Relaxed structures from a DFT study of Sn on In's site next to a vacancy of In in InP (F-43m)

They can include metastable forms and reference structures, such as a clean host or a free molecule. Learned potentials proposed many of the starting structures, and made any amorphous part.

A periodic cell (In126P128Sn, charge -1, net moment 1 μB), relaxed in HSE06:
255
Lattice="-11.8044 11.8044 11.8044 11.8044 -11.8044 11.8044 11.8044 11.8044 -11.8044" pbc="T T T"
P 13.277 10.327 -10.318
In 11.804 8.854 -8.825
In 8.872 11.804 -8.829
P 7.386 7.388 -7.364
P 7.377 13.28 -7.373
P 13.304 7.413 -7.344
P 10.363 10.354 -7.344
In 5.907 5.906 -5.895
In 11.86 5.897 -5.887
In 17.686 5.913 -5.886
In 8.847 8.91 -5.888
In 5.907 11.804 -5.888
In 8.863 14.735 -5.886
P 10.238 7.288 -4.496
P 7.379 4.429 -4.417
P 13.309 4.429 -4.399
P 4.425 7.377 -4.425
P 16.2 7.367 -4.417
P 7.379 10.358 -4.399
P 10.318 13.249 -4.417
P 7.377 16.228 -4.43
P 13.164 10.214 -4.256
In 11.798 2.967 -2.952
In 2.951 5.898 -2.952
In 5.917 8.848 -2.952
In 2.95 17.707 -2.951
In 5.899 2.948 -2.949
In 17.699 2.957 -2.948
In 8.842 5.891 -2.886
In 2.957 11.803 -2.947
In 5.907 14.749 -2.947
In 14.683 5.977 -2.846
In 8.928 11.733 -2.846
P 13.081 7.518 -1.678
P 10.469 10.13 -1.678
P 7.378 1.476 -1.472
P 13.278 1.482 -1.475
P 19.181 1.475 -1.476
P 4.427 4.428 -1.472
P 16.224 4.428 -1.483
P 1.475 7.376 -1.475
P 4.432 10.327 -1.475
P 1.477 13.283 -1.472
P 7.379 13.274 -1.483
P 4.425 16.231 -1.476
P 1.474 19.183 -1.474
P 10.348 4.43 -1.447
P 7.38 7.398 -1.447
In 11.892 5.988 -0.072
In 14.609 8.755 -0.108
In 8.939 8.941 -0.072
In 11.705 11.659 -0.108
In 0.001 -0.003 0.007
In 5.902 -0.001 0
In 11.804 0.006 -0.001
In 17.712 0.001 0.009
In 2.95 2.952 0
In 8.862 2.957 0.001
In 14.756 2.964 0.004
In 20.653 2.951 0.002
In 5.908 5.911 0.001
In 17.685 5.9 0
In 2.956 8.854 -0.001
In 0.002 11.805 0
In 5.914 11.806 0.004
In 8.85 14.734 0
In 2.951 14.762 0.009
In 0.001 17.709 0.008
In 5.902 17.703 0.002
P 10.329 7.379 1.44
P 16.198 7.402 1.43
P 13.266 10.316 1.435
P 10.353 13.247 1.43
P 7.376 -1.479 1.478
P 13.278 -1.475 1.476
P 19.192 -1.472 1.489
P -1.477 1.476 1.477
P 4.425 1.474 1.475
P 10.325 1.473 1.482
P 16.23 1.475 1.476
P 1.472 4.426 1.478
P 7.377 4.427 1.477
P 13.269 4.437 1.462
P 4.423 7.375 1.482
P 1.476 10.328 1.476
P 7.387 10.319 1.462
P -1.476 13.28 1.479
P 4.425 13.28 1.476
P 1.478 16.241 1.489
P -1.472 19.187 1.486
In 5.903 2.952 2.946
In 11.808 2.964 2.941
In 8.871 5.921 2.923
In 14.754 5.907 2.925
In 11.796 8.845 2.917
In -0.004 8.853 2.948
In 5.914 8.858 2.94
In 8.858 11.804 2.925
In 5.899 -2.954 2.957
In 17.708 -2.949 2.958
In 2.953 0.002 2.959
In 8.85 -0.002 2.955
In 14.757 0.002 2.953
In -0.003 2.949 2.957
In 17.707 2.95 2.953
In 2.949 5.899 2.955
In 2.952 11.806 2.953
In 0.002 14.758 2.958
In 5.9 14.757 2.953
In -2.945 17.713 2.966
In 2.95 17.726 2.976
P 4.419 -1.484 4.43
P 10.329 -1.478 4.428
P 16.231 -1.473 4.431
P 1.467 1.469 4.43
P 7.37 1.477 4.435
P 13.276 1.479 4.423
P -1.483 4.424 4.431
P 4.427 4.42 4.435
P 10.324 4.431 4.42
P 16.228 4.434 4.418
P 1.472 7.378 4.428
P 7.381 7.374 4.42
P 13.277 7.379 4.413
P -1.484 10.329 4.421
P 4.43 10.326 4.423
P 10.329 10.327 4.413
P -4.427 13.282 4.429
P 1.477 13.281 4.431
P 7.384 13.277 4.418
P -1.466 16.239 4.44
P 4.426 16.231 4.431
In 8.852 -2.957 5.9
In 14.756 -2.956 5.899
In 5.901 -0.022 5.892
In 11.808 0.001 5.9
In 2.928 2.95 5.892
In 8.858 2.955 5.898
In 14.755 2.956 5.896
In -0.006 5.901 5.9
In 5.905 5.907 5.898
In 11.806 5.905 5.89
In 17.706 5.899 5.898
In 14.749 8.848 5.892
In -2.962 8.85 5.895
In 2.951 8.857 5.9
In 8.856 8.856 5.89
In -0.006 11.806 5.899
In 5.907 11.804 5.896
In 11.799 11.799 5.892
In -2.948 14.761 5.909
In 2.95 14.761 5.916
In 8.85 14.756 5.898
In 2.918 -2.867 5.992
In 0.083 -0.033 5.992
P 10.327 -4.432 7.376
P 7.378 -1.478 7.38
P 13.281 -1.477 7.377
P 4.413 1.463 7.395
P 10.33 1.477 7.377
P 16.225 1.482 7.377
P 1.473 4.428 7.38
P 7.37 4.42 7.378
P 13.277 4.43 7.375
P -1.482 7.377 7.376
P 4.428 7.38 7.377
P 10.326 7.375 7.373
P 16.228 7.377 7.374
P -4.432 10.328 7.375
P 1.474 10.331 7.377
P 7.381 10.327 7.375
P 13.276 10.326 7.374
P -1.477 13.279 7.38
P 4.432 13.274 7.377
P 10.328 13.278 7.374
P 7.374 16.231 7.375
In 5.875 -2.959 8.827
Sn 2.892 -0.058 8.779
In -0.009 2.925 8.827
In 11.798 -8.854 8.853
In 8.838 -5.897 8.855
In 11.805 -2.955 8.85
In 8.857 -0.001 8.85
In 5.906 2.955 8.874
In 11.807 2.953 8.854
In -2.947 5.888 8.855
In 2.949 5.906 8.85
In 8.852 5.901 8.853
In -5.904 8.848 8.853
In -0.004 8.855 8.85
In 5.903 8.857 8.854
In 11.801 8.85 8.852
In -2.956 11.805 8.852
In 2.949 11.81 8.857
In 8.853 11.804 8.853
P 13.276 -10.33 10.329
P 10.322 -7.374 10.328
P 7.357 -4.417 10.327
P 4.374 -1.469 10.305
P 10.329 -1.477 10.329
P 1.482 1.424 10.305
P 7.38 1.472 10.332
P -1.466 4.407 10.327
P 4.423 4.43 10.332
P 10.329 4.428 10.332
P -4.424 7.371 10.328
P 1.473 7.379 10.329
P 7.379 7.379 10.332
P -7.379 10.326 10.329
P -1.478 10.329 10.329
P 4.429 10.331 10.332
P 10.329 10.328 10.331
In 11.801 -5.902 11.804
In 8.844 -2.952 11.798
In 5.877 0.004 11.788
In 2.955 2.926 11.788
In 8.855 2.954 11.811
In -0.002 5.893 11.798
In 5.905 5.905 11.811
In -8.857 8.855 11.811
In -2.952 8.851 11.804
In 2.951 8.856 11.805
In 8.855 8.855 11.813
P 7.373 -7.374 13.278
P 10.322 -4.426 13.278
P 7.357 -1.474 13.263
P 4.42 1.47 13.282
P -4.424 4.422 13.278
P 1.476 4.407 13.263
P 7.381 4.43 13.289
P -7.378 7.377 13.282
P -1.476 7.371 13.278
P 4.426 7.378 13.283
In 5.872 -2.958 14.731
In 2.922 -0.028 14.726
In 8.839 -0.002 14.747
In -0.008 2.922 14.731
In 2.948 5.889 14.747
In 8.847 -5.905 14.757
In 5.899 2.948 14.756
In -2.955 5.897 14.757
In -0.001 8.85 14.752
P 7.363 -4.421 16.217
P 4.417 -1.475 16.22
P 1.475 1.466 16.22
P -1.471 4.413 16.217
P 4.428 4.427 16.233
P -4.431 7.371 16.235
P 1.475 7.37 16.225
In 5.894 -0.004 17.699
In 2.946 2.943 17.699
In -0.004 5.892 17.7
P 4.423 1.472 19.18
P 1.474 4.422 19.179
In 2.946 -0.004 20.657

A periodic cell (In126P128Sn, charge -2), relaxed in HSE06:
255
Lattice="-11.8044 11.8044 11.8044 11.8044 -11.8044 11.8044 11.8044 11.8044 -11.8044" pbc="T T T"
P 10.331 10.326 -7.38
P 7.385 13.28 -7.387
In 8.85 8.849 -5.906
In 14.749 8.851 -5.913
In 11.8 11.801 -5.9
In 8.847 14.758 -5.898
P 4.425 7.372 -4.427
P 10.329 7.375 -4.429
P 7.377 10.329 -4.428
P 7.37 16.235 -4.431
In 11.804 2.953 -2.955
In 8.851 5.897 -2.952
In 14.756 5.901 -2.951
In 2.95 11.816 -2.951
In 5.9 8.851 -2.95
In 11.803 8.851 -2.947
In 8.851 11.804 -2.945
In 5.887 14.769 -2.944
P 13.281 1.476 -1.478
P 4.411 4.409 -1.474
P 10.329 4.425 -1.474
P 16.234 4.423 -1.478
P 7.373 7.372 -1.474
P 13.281 7.376 -1.472
P 4.427 10.332 -1.477
P 10.328 10.327 -1.471
P 7.374 13.283 -1.478
P 4.409 16.246 -1.49
In 2.865 20.553 -0.132
In 11.802 0.001 0
In 17.716 0 0
In 2.934 2.927 0.004
In 8.849 2.945 0
In 20.646 2.944 -0.025
In 14.752 2.956 0.005
In 5.893 5.89 0.001
In 11.801 5.903 0.012
In 17.704 5.9 0.005
In 8.854 8.845 0.012
In 2.952 8.855 0.001
In 0.004 11.816 -0.004
In 5.907 11.803 0.007
In 2.954 14.77 -0.001
In 8.85 14.753 0.007
In 5.876 17.708 -0.002
P 1.457 22.142 1.425
P 13.281 -1.477 1.476
P -1.456 1.465 1.465
P 4.43 1.47 1.469
P 10.332 1.479 1.479
P 16.231 1.474 1.474
P 1.478 4.431 1.472
P 7.379 4.426 1.476
P 13.282 4.43 1.482
P -1.477 7.38 1.476
P 4.43 7.381 1.476
P 10.331 7.378 1.486
P 16.229 7.371 1.483
P 1.478 10.333 1.477
P 7.383 10.33 1.481
P 13.279 10.325 1.485
P 4.427 13.28 1.475
P 10.325 13.276 1.48
P 1.464 16.24 1.46
P 7.37 16.235 1.474
P 4.399 19.204 1.458
In 2.934 0.004 2.926
In 8.849 0 2.945
In 20.646 -0.025 2.943
In 5.903 2.949 2.949
In 0.007 14.764 2.937
In 2.95 17.701 2.926
In -0.027 20.649 2.915
In 11.804 -2.954 2.952
In 14.752 0.005 2.955
In 0.02 2.956 2.956
In 11.796 2.968 2.968
In 17.696 2.956 2.956
In 2.958 5.905 2.953
In 8.854 5.9 2.971
In 14.732 5.923 2.983
In 5.918 8.847 2.964
In 0.002 8.858 2.952
In 11.805 8.851 2.99
In 2.963 11.803 2.959
In 8.878 11.78 2.98
In 5.908 14.748 2.956
P 4.411 -1.474 4.408
P 10.329 -1.474 4.425
P 16.234 -1.478 4.422
P 1.478 1.472 4.431
P 7.379 1.476 4.426
P 13.282 1.483 4.43
P -1.476 4.422 4.421
P 4.43 4.428 4.428
P 10.342 4.446 4.445
P 16.227 4.43 4.429
P 1.478 7.38 4.428
P 7.392 7.389 4.439
P -1.479 10.33 4.427
P 4.441 10.331 4.436
P 1.475 13.281 4.424
P 7.383 13.274 4.429
P -1.477 16.233 4.419
P 4.425 16.233 4.422
P 1.473 19.193 4.403
P 13.274 7.381 4.461
P 10.334 10.322 4.459
In 8.851 -2.952 5.897
In 14.756 -2.951 5.901
In 5.893 0.001 5.89
In 11.801 0.012 5.903
In 17.704 0.005 5.9
In 2.958 2.953 5.905
In 8.854 2.971 5.9
In 14.732 2.983 5.923
In 0.001 5.902 5.902
In 5.926 5.902 5.902
In 17.673 5.923 5.923
In -2.963 8.856 5.903
In 2.967 8.852 5.908
In 0.002 11.805 5.901
In 5.944 11.782 5.93
In 8.872 14.726 5.916
In -2.953 14.758 5.896
In 2.958 14.751 5.9
In 0.002 17.712 5.885
In 5.904 17.701 5.898
In 11.721 5.999 5.998
In 8.951 8.76 5.986
In 14.663 8.933 5.988
In 11.9 11.705 5.978
P 4.425 -4.426 7.372
P 10.329 -4.428 7.375
P 1.475 -1.478 7.378
P 7.373 -1.474 7.372
P 13.281 -1.472 7.375
P -1.477 1.476 7.38
P 4.43 1.476 7.381
P 10.331 1.486 7.377
P 16.229 1.483 7.371
P 1.479 4.429 7.38
P 7.392 4.439 7.389
P 13.273 4.461 7.38
P -1.48 7.376 7.376
P 4.444 7.382 7.381
P 16.192 7.381 7.38
P -4.439 10.327 7.378
P 1.479 10.328 7.377
P 7.43 10.319 7.389
P 10.339 13.24 7.368
P -1.478 13.28 7.376
P 4.435 13.273 7.374
P -4.433 16.225 7.381
P 1.476 16.234 7.37
P 7.382 16.224 7.372
P 13.098 10.145 7.541
P 10.496 7.552 7.551
In 8.85 -5.905 8.849
In 8.854 0.012 8.845
In 5.918 2.965 8.847
In 8.951 5.986 8.759
In -5.94 8.846 8.845
In -2.961 11.799 8.847
In -5.916 14.736 8.847
In 14.749 -5.913 8.85
In 5.9 -2.95 8.851
In 11.803 -2.947 8.85
In 2.952 0.001 8.855
In 0.002 2.953 8.858
In 11.805 2.99 8.851
In -2.963 5.903 8.856
In 2.967 5.908 8.851
In 14.662 5.989 8.932
In 0 8.852 8.852
In 5.947 8.856 8.855
In 8.941 11.739 8.92
In 2.96 11.802 8.855
In 5.911 14.745 8.854
P 13.097 7.541 10.145
P 10.52 10.204 10.204
P 10.331 -7.38 10.325
P 7.377 -4.428 10.329
P 13.28 -4.426 10.326
P 4.427 -1.477 10.332
P 10.328 -1.471 10.326
P 1.478 1.477 10.333
P 7.383 1.481 10.33
P 13.279 1.486 10.325
P -1.479 4.427 10.329
P 4.441 4.437 10.331
P 10.334 4.459 10.321
P -4.44 7.378 10.326
P 1.479 7.378 10.328
P 7.429 7.39 10.319
P -7.409 10.322 10.321
P -1.478 10.328 10.327
P 4.437 10.325 10.325
P -4.432 13.274 10.33
P 7.389 13.261 10.314
In 11.9 5.978 11.704
In 8.941 8.921 11.738
Sn 11.728 11.744 11.743
In 11.8 -5.9 11.801
In 2.95 -2.95 11.816
In 8.851 -2.945 11.803
In 0.004 -0.003 11.816
In 5.907 0.007 11.803
In 2.963 2.959 11.803
In 8.878 2.98 11.78
In 0.002 5.901 11.804
In 5.944 5.93 11.782
In -2.961 8.847 11.799
In 2.96 8.856 11.802
In -5.925 11.778 11.778
P 10.339 7.368 13.24
P 7.385 -7.387 13.28
P 7.374 -1.477 13.283
P 4.427 1.476 13.28
P 10.325 1.48 13.276
P 1.475 4.424 13.28
P 7.383 4.429 13.273
P -1.478 7.377 13.279
P 4.435 7.374 13.273
P -4.432 10.33 13.274
P 7.389 10.314 13.26
In 5.908 2.957 14.748
In 8.872 5.916 14.726
In -5.916 8.847 14.736
In 5.911 8.854 14.745
In 8.847 -5.897 14.758
In 5.887 -2.944 14.769
In 2.954 0 14.77
In 8.85 0.007 14.753
In 0.006 2.937 14.764
In -2.953 5.896 14.757
In 2.958 5.9 14.75
P 7.37 -4.431 16.234
P 4.409 -1.489 16.245
P 1.464 1.46 16.239
P 7.371 1.475 16.235
P -1.478 4.419 16.233
P 4.425 4.422 16.232
P -4.433 7.381 16.225
P 1.476 7.37 16.233
P 7.382 7.373 16.224
In 5.876 -0.001 17.707
In 2.95 2.927 17.701
In 0.002 5.886 17.711
In 5.904 5.899 17.7
P 4.399 1.458 19.203
P 1.473 4.404 19.192
In 2.865 -0.13 20.552
In -0.027 2.916 20.648
P 1.457 1.425 22.142

A periodic cell (In126P128Sn, charge -1, net moment 1 μB), relaxed in DD-r2SCAN (10.3% exact exchange):
255
Lattice="-11.784 11.784 11.784 11.784 -11.784 11.784 11.784 11.784 -11.784" pbc="T T T"
P 13.255 10.31 -10.3
In 11.784 8.839 -8.809
In 8.857 11.784 -8.813
P 7.364 13.258 -7.36
P 7.378 7.378 -7.346
P 13.282 7.401 -7.331
P 10.346 10.337 -7.331
In 5.899 5.897 -5.883
In 11.841 5.894 -5.869
In 17.656 5.903 -5.875
In 8.839 8.895 -5.869
In 5.897 11.785 -5.877
In 8.848 14.711 -5.875
P 10.239 7.294 -4.469
P 7.371 4.426 -4.407
P 13.287 4.421 -4.391
P 4.418 7.366 -4.416
P 16.172 7.354 -4.409
P 7.366 10.342 -4.391
P 10.3 13.227 -4.409
P 13.138 10.192 -4.249
In 5.891 2.946 -2.943
In 11.779 2.962 -2.946
In 17.67 2.952 -2.942
In 2.947 5.889 -2.947
In 8.834 5.889 -2.88
In 5.908 8.833 -2.946
In 2.952 11.783 -2.941
In 5.897 14.724 -2.942
In 2.946 17.677 -2.945
In 14.658 5.966 -2.841
In 8.911 11.713 -2.841
P 13.056 7.503 -1.678
P 10.448 10.11 -1.678
P 1.47 1.473 -1.472
P 7.366 1.474 -1.469
P 13.256 1.48 -1.471
P 19.149 1.472 -1.473
P 4.419 4.42 -1.469
P 16.198 4.421 -1.48
P 1.473 7.364 -1.472
P 4.425 10.31 -1.471
P 1.475 13.261 -1.469
P 7.366 13.252 -1.48
P 4.418 16.204 -1.473
P 1.472 19.15 -1.47
P 10.33 4.422 -1.443
P 7.367 7.385 -1.443
In 11.87 5.978 -0.072
In 14.581 8.74 -0.11
In 8.923 8.925 -0.072
In 11.685 11.636 -0.11
In 0.001 -0.002 0.007
In 5.893 0 0.001
In 11.784 0.007 0
In 17.682 0.001 0.01
In 2.945 2.947 0.001
In 20.618 2.947 0.003
In 8.847 2.953 0.002
In 14.731 2.96 0.005
In -0.002 5.893 0.001
In 5.898 5.901 0.002
In 17.655 5.89 0.001
In 2.952 8.839 0
In 0.002 11.786 0.002
In 5.905 11.786 0.005
In 2.947 14.737 0.01
In 8.835 14.71 0.001
In 0.001 17.679 0.009
In 5.892 17.673 0.003
P 10.312 7.367 1.438
P 16.169 7.391 1.426
P 13.243 10.298 1.432
P 10.337 13.223 1.426
P 7.364 -1.476 1.476
P 13.256 -1.472 1.474
P 19.159 -1.469 1.488
P -1.474 1.474 1.476
P 4.418 1.472 1.474
P 10.308 1.471 1.481
P 16.203 1.473 1.475
P 1.47 4.418 1.476
P 7.365 4.419 1.476
P 13.247 4.43 1.46
P 4.416 7.363 1.481
P 1.474 10.311 1.474
P 7.375 10.301 1.461
P -1.472 13.259 1.479
P 4.418 13.258 1.475
P 1.476 16.214 1.488
P -1.469 19.154 1.484
In 14.732 0.002 2.949
In 5.893 2.948 2.942
In 17.677 2.946 2.949
In 11.788 2.96 2.936
In 8.857 5.911 2.919
In 14.729 5.898 2.92
In -0.003 8.838 2.944
In 5.905 8.843 2.936
In 11.776 8.83 2.913
In 2.947 11.787 2.949
In 8.844 11.784 2.92
In 5.891 14.732 2.949
In 5.89 -2.948 2.954
In 17.681 -2.943 2.956
In 2.948 0.003 2.955
In 8.835 -0.001 2.951
In -0.003 2.944 2.954
In 2.944 5.89 2.951
In 0.003 14.736 2.956
In -2.938 17.684 2.964
In 2.945 17.696 2.971
P 7.362 -4.425 4.424
P 4.412 -1.481 4.424
P 10.311 -1.475 4.422
P 16.203 -1.47 4.425
P 1.464 1.467 4.424
P 7.358 1.475 4.429
P 13.254 1.477 4.416
P -1.48 4.417 4.424
P 4.42 4.413 4.429
P 10.307 4.424 4.413
P 16.2 4.427 4.41
P 1.47 7.366 4.422
P 7.369 7.362 4.413
P 13.255 7.367 4.406
P -1.481 10.311 4.414
P 4.423 10.309 4.416
P 10.313 10.31 4.406
P -4.418 13.261 4.423
P 1.475 13.258 4.425
P 7.373 13.255 4.41
P -1.46 16.217 4.438
P 4.419 16.203 4.424
In 8.837 -2.951 5.891
In 14.731 -2.95 5.89
In 5.891 -0.021 5.883
In 11.788 0.001 5.891
In 2.924 2.946 5.883
In 8.843 2.951 5.889
In 14.73 2.953 5.886
In -0.006 5.892 5.891
In 5.896 5.898 5.889
In 11.786 5.896 5.881
In -2.956 8.836 5.886
In 2.947 8.843 5.891
In 8.841 8.841 5.881
In 14.724 8.834 5.883
In -0.005 11.786 5.89
In 5.898 11.784 5.886
In 11.779 11.779 5.883
In -2.942 14.738 5.901
In 2.946 14.735 5.907
In 2.912 -2.863 5.982
In 0.082 -0.033 5.982
P 7.362 -7.364 7.363
P 10.311 -4.424 7.364
P 7.366 -1.474 7.369
P 13.259 -1.473 7.365
P 4.406 1.461 7.384
P 10.313 1.475 7.365
P 16.197 1.48 7.365
P -4.419 4.417 7.363
P 1.471 4.421 7.369
P 7.358 4.413 7.366
P 13.255 4.423 7.363
P -1.479 7.365 7.364
P 4.421 7.367 7.365
P 10.308 7.363 7.361
P -4.424 10.311 7.363
P 1.472 10.313 7.365
P 7.369 10.309 7.363
P 13.255 10.309 7.362
P -7.367 13.256 7.364
P -1.473 13.256 7.368
P 4.426 13.251 7.365
In 11.779 -8.838 8.838
In 8.824 -5.886 8.84
In 5.866 -2.955 8.812
In 11.785 -2.949 8.836
Sn 2.884 -0.061 8.764
In 8.842 -0.001 8.837
In -0.009 2.921 8.812
In 11.788 2.949 8.839
In -2.941 5.878 8.84
In 2.945 5.897 8.837
In 8.837 5.892 8.838
In -5.893 8.833 8.838
In -0.003 8.84 8.836
In 5.894 8.842 8.839
In 11.781 8.836 8.837
In -2.95 11.786 8.837
In 2.945 11.791 8.843
In 8.839 11.784 8.839
In 5.896 2.95 8.86
P 10.305 -7.361 10.311
P 7.345 -4.408 10.31
P 4.367 -1.467 10.289
P 10.312 -1.473 10.312
P 1.478 1.422 10.289
P 7.368 1.47 10.316
P -1.463 4.4 10.31
P 4.416 4.423 10.316
P 10.312 4.421 10.315
P -4.416 7.359 10.311
P 1.472 7.367 10.312
P 7.366 7.366 10.315
P -7.366 10.309 10.312
P -1.475 10.312 10.312
P 4.422 10.314 10.315
P 10.312 10.31 10.314
In 8.829 -2.946 11.779
In 5.867 0.004 11.768
In 2.949 2.921 11.768
In 8.84 2.95 11.792
In -0.001 5.884 11.779
In 5.896 5.895 11.792
In -8.841 8.84 11.791
In -2.946 8.836 11.785
In 2.947 8.841 11.786
In 8.841 8.84 11.793
P 7.345 -1.47 13.241
P 1.475 4.4 13.241
P 7.361 -7.361 13.256
P 10.305 -4.418 13.256
P 4.413 1.468 13.261
P -4.415 4.415 13.256
P 7.369 4.424 13.269
P -7.364 7.365 13.26
P -1.472 7.359 13.256
P 4.421 7.366 13.263
In 8.833 -5.894 14.733
In 5.862 -2.952 14.705
In 2.917 -0.028 14.7
In 8.825 -0.001 14.723
In -0.007 2.917 14.705
In 5.89 2.944 14.732
In -2.949 5.887 14.733
In 2.944 5.879 14.723
In 0 8.836 14.728
P 7.351 -4.413 16.19
P 4.41 -1.471 16.192
P 1.474 1.464 16.192
P -1.467 4.405 16.19
P 4.423 4.421 16.207
P 1.473 7.357 16.198
In 5.892 -5.894 17.673
In 5.885 -0.003 17.669
In -2.949 2.947 17.673
In 2.942 2.939 17.669
In -0.003 5.883 17.67
P 4.417 -4.419 19.146
P -1.473 1.472 19.146
P 1.472 4.415 19.147
In 2.943 -0.002 20.622
